DFT results

According to LDA, tetragonal MgAl2Se4 in #121 has an enthalpy of formation of -0.95 eV/atom.

At the r²SCAN+D3(BJ)-ATM level, a (110)-oriented surface of tetragonal Mg2Y3In in #123 (5.3 Å film) shows a WF of 3.67 eV.

According to PBEsol, monoclinic Rh3CoRu4 in #10 has a calculated energy band gap of 0.00 eV.

According to HSE06, tetragonal RbLiWO4 in #82 has a calculated smallest direct gap of 6.369 eV.

At the HSE06+D3 level, a sheet of Hf3TiS2Se6 in C2 (1 layer) shows a mean nearest-neighbor separation of 2.541 Å, a thickness between the outermost atoms of 3.193 Å, a cell length a of 7.325 Å and a b lattice parameter of 12.68 Å.

At the r²SCAN+SOC level, a (100)-oriented surface of monoclinic Sc5AsTe5 in #12 (6.0 Å film) shows a calculated energy band gap of 0.00 eV.

At the optB88-vdW level, a (001) thin film of La2Ni3Si2 (about 12 Å thick (on the ordered crystal's own axes)) shows a WF of 3.87 eV.

At the PET-MAD-S 1.6 (machine-learned potential) level, Cu2CdSiSe4 in Aem2 shows an enthalpy of formation of -0.37 eV/atom.

At the r²SCAN+D4 level, the (100) surface of Cu3InSe4 in I-42m (11.2 Å film) shows a density of states within about 0.2 eV of the Fermi energy of 0.568 states/eV per atom.

According to r²SCAN+D3(BJ)-ATM, the (100) surface of Ag2CuInS4 in I-4 (5.6 Å film) (remark: doubtful: it includes the strain energy of another functional's geometry) has a γ_surf of 0.55 J m-2.

According to PBEsol, Sb replacing S (site 4 of 4) in rhombohedral MgCd5S6 in #146 (4.17% Sb) has a total spin moment ms of the cell of 1 μ_B and a largest on-site spin moment of 0.263 μ_B.

According to BEEF-vdW, H-phase Ti2AlC has a density of states within about 0.4 eV of the Fermi energy of 0.413 states/eV per atom.

According to r²SCAN+D3(BJ)-ATM, a neutral vacancy on the Ti sublattice in tetragonal ScTi2Al4 in #139 (28-atom cell) has a density of states within about 0.4 eV of the Fermi energy of 0.797 states/eV per atom.

At the r2SCAN level, trigonal Ba3Mn2WO9 in #164 shows a cell length a of 5.689 Å and a lattice parameter c of 7.000 Å.

According to r2SCAN, a (001)-oriented surface of cubic Sb5Se8 in #216 (5.8 Å film) has a WF of 4.77 eV.

At the vdW-DF2 level, a (11-20)-oriented surface of rhombohedral AgAlS2 (silver aluminum disulfide) in #166 (12.3 Å film) shows an ionisation energy of 6.22 eV.

According to rSCAN, a neutral P-on-As antisite (site 2 of 5) in monoclinic Ga6Al2P3As5 in #6 (32-atom cell) has a calculated largest spacing between adjacent energy levels near the Fermi level of 1.477 eV and a calculated E_gap (HOMO-LUMO) of 1.477 eV.

According to GLLB-SC, monoclinic Ca6SeTe2S3 in #5 (remark: doubtful) has an electron band mass of 0.43 mₑ.

According to r²SCAN-L, Sn replacing Al (next to 6 Al and 6 Cu) in rhombohedral NiCu2Al2 in #160 (1 in 14) (remark: doubtful: it includes the strain energy of another functional's geometry) has a ΔE_sub of 1.47 eV.

At the SevenNet-l3i5 (machine-learned potential) level, trigonal LaAu2ZnAl2 in #164 shows a C11 of 109.0 GPa, a C12 of 77.72 GPa, a C13 of 59.72 GPa, a C33 of 96.39 GPa and a C44 of 0.83 GPa.

At the LDA level, a (100)-oriented surface of orthorhombic ordered InP0.5As0.5 in #31 (4.2 Å film) shows a calculated energy band gap of 1.64 eV.

At the HSE06 level, ZrTiSn in P-62m (remark: doubtful: it includes the strain energy of another functional's geometry) shows an enthalpy of formation of -0.51 eV/atom.

According to PBEsol, a (110)-oriented surface of tetragonal Sr2Ca2In2N in #141 (5.5 Å film) has a density of states within about 0.2 eV of the Fermi energy of 0.817 states/eV per atom.

According to PET-OMat-S (machine-learned potential), monoclinic Ti2HgBr4 in #12 (remark: doubtful: it relaxed to a cell whose proportions differ from the given one's by over 8%) has a volume of 33.7 Å³ per atom.

According to LDA, V substituting for Zr (site 1 of 2) in Zr2InAl in I-4m2 (1 in 18) (remark: doubtful: it includes the strain energy of another functional's geometry) has a ΔE_sub of 1.30 eV.

At the HSE06 level, orthorhombic BeCdSe2 in #31 shows a calculated energy band gap of 2.39 eV.

At the LDA level, a two-dimensional structure of monoclinic HfTeSe4 in #10 (4 layers) (remark: doubtful) shows a directional harmonic mean hole mass ⟨1/mh*⟩⁻¹ of 0.239 mₑ.

At the optB88-vdW level, a neutral Ta vacancy (6-fold site) in Zr2Ta4C5Si in Pm (24-atom cell, from the pure elements) (remark: doubtful: it includes the strain energy of another functional's geometry) shows a formation enthalpy of 4.93 eV.

At the PBEsol level, a (100)-oriented surface of tetragonal LaVO4 (lanthanum vanadate) in #125 (8.6 Å film) shows an ionisation energy of 7.02 eV.

According to vdW-DF2, Al replacing Co in hexagonal Ir3Co in #187 (1 in 9) (remark: doubtful: it includes the strain energy of another functional's geometry) has a ΔE_sub of -1.60 eV.

According to r²SCAN+SOC, Ir2Rh in Immm has a density of states within about 0.2 eV of the Fermi energy of 0.937 states/eV per atom and a Fermi-surface average of vF of 5.277 10⁵ m/s.

At the HSEsol level, Pb replacing Zn in zinc aluminate spinel in #227 (1 in 4) shows a calculated largest spacing between adjacent energy levels near the Fermi level of 2.920 eV and a calculated E_gap (HOMO-LUMO) of 2.920 eV.